First-principles data

We ran r²SCAN with HSE06 band edges on a missing Ba atom (V_Ba) in Ba4RhSbO8 [No. 65] (site 4j at 0 0.14 0.5) (remark: further charges may be stable) and found that its unpaired electrons (charge -1) is 1 and its unpaired electrons (charge -2) is 0.00. We ran r²SCAN with HSE06 band edges on a Na antisite on the Ca site (Na_Ca) in NaCaSiO3(OH) [No. 4] (remark: further charges may be stable) and found that its unpaired electrons (charge 0) is 1 and its unpaired electrons (charge -1) is 0.00. When a native Ca interstitial (Ca_i) in Ca2ZrO4 [No. 55] is calculated with r²SCAN with HSE06 band edges (remark: further charges may be stable), the unpaired electrons (charge +2) is 0.00, the unpaired electrons (charge +1) is 1 and the unpaired electrons (charge 0) is 0.00. When a H interstitial defect (H_i) in Rb2AgNbS4 [No. 70] is calculated with r²SCAN+rVV10 with HSE06 band edges, the unpaired electrons (charge +1) is 0.00, the unpaired electrons (charge 0) is 1 and the unpaired electrons (charge -1) is 0.00.